Q: What does r2SCAN (on a learned potential's structures, which DFT didn't relax again where its forces were small, with any size correction from that potential's own relaxations) give for AlVO₄ (P1̄, no. 2)?
A: The migration energy E_m of Cu_i along the easiest route is 1.37 eV.

Q: What does HSEsol give for SrCaSi₂P₄ (I4̄, no. 82)?
A: The formation energy is -0.77 eV atom⁻¹.

Q: What does r2SCAN give for eta carbide (Fe₂C)?
A: The volume is 9.5 Å^3/atom.

Task: estimate the r2SCAN+U result for MnSn₂O₆ (P4₂/mnm, no. 136).
Answer: net magnetic moment μ 0.33 μB/atom

Task: estimate the a search for surface states (r2SCAN) result for Mg₂₃ZnSb₄As₄N₈ (Amm2, no. 38) (remark: may differ on a face or cut of like energy).
Answer: computed surface electronic gap from a semilocal exchange-correlation functional 1.32 eV

Q: What does r2SCAN give for the (2 2 1) surface of VRh₃ (Pm3̄m, no. 221)?
A: The workfunction is 4.62 eV.

Q: What does r2SCAN give for Be₅TiN₄ (R3m, no. 160)?
A: The shear modulus of elasticity is 176 GPa and the Young modulus is 420 GPa.

Task: estimate the r2SCAN+U result for hexagonal SrNiO₃.
Answer: formation energy -1.85 eV atom⁻¹

Task: estimate the r2SCAN result for K2SrBr4 (Pbam).
Answer: formation energy -2.18 eV atom⁻¹

Q: What does r2SCAN give for Pb2TeO6 (P312)?
A: The volume is 15.4 Å^3/atom.

Task: estimate the r2SCAN+rVV10 result for the (0 0 1) surface of Co₂As₂TeSe (P2₁, no. 4) (NM calculation).
Answer: ionization energy 5.02 eV

Task: estimate the r2SCAN result for ScMg₇ (P4̄3m, no. 215).
Answer: net magnetic moment μ 0.00 μB/atom